Simulation summary

Task: estimate the a photodiode's simulation (drift-diffusion, with HSE06's gap and carriers and r2SCAN's spectrum) result for tetragonal ZnGa2GeN4 in No. 121.
Answer: bandwidth-efficiency product 0.00 GHz

Q: What does r²SCAN give for chalcopyrite magnesium germanium phosphide?
A: The κL along a at 300 K (BTE, r2SCAN) is 22.54 W/(m K), the lattice contribution to the thermal conductivity along b at 300 K (Boltzmann transport, r2SCAN meta-GGA) is 22.54 W/(m K), the r2SCAN BTE lattice thermal conductivity along c at 300 K is 25.86 W/(m K), the phonon mean free path at which the normalized cumulative κL reaches 0.5 (BTE with r2SCAN, T = 300 K) is 195.7 nm, the isotope-pure κph at T = 300 K, averaged over directions (BTE, r2SCAN) is 24.98 W/(m K) and the 4ph scattering rate Γ_4ph normalised by the total rate for heat-carrying modes at 300 K (BTE with r2SCAN force constants) is 6.4 %.

Q: What does r2SCAN+rVV10 give for orthorhombic Ca3PbS4 in No. 47?
A: The total magnetic moment per atom is 0.00 μB per atom.

Q: What does r²SCAN give for the (023) surface of orthorhombic Sn2MoO6 in No. 65?
A: The E_vac − E_VBM is 4.75 eV.

Task: estimate the r²SCAN result for the (131) surface of orthorhombic Nb5Al in No. 65.
Answer: surface energy per unit area 2.21 J m-2

Task: estimate the Boltzmann equation in r2SCAN result for monoclinic bismuth scandate (BiScO3) in No. 15.
Answer: off-diagonal share of κ_lat at 300 K with the r2SCAN meta-GGA 19.07 %, highest-to-lowest directional ratio of lattice thermal conductivity κl at 300 K obtained by solving the BTE with r2SCAN force constants 1.33, minimum over directions of the lattice thermal conductivity κl at 300 K from r2SCAN Boltzmann transport 2.26 W/(m K), mean fractional phonon linewidth ⟨Γ/ω⟩ at T = 300 K from r²SCAN 3.0 % and direction-averaged lattice contribution to the thermal conductivity at 300 K from Boltzmann transport theory at the r2SCAN level 2.53 W/(m K)

Q: What does r²SCAN give for ThSi2-type barium digermanide?
A: The shear modulus μ is 22 GPa and the tensile modulus is 58 GPa.

Task: estimate the r²SCAN result for Fe4AlGe in F-43m.
Answer: volume per atom 13.3 Å³ per atom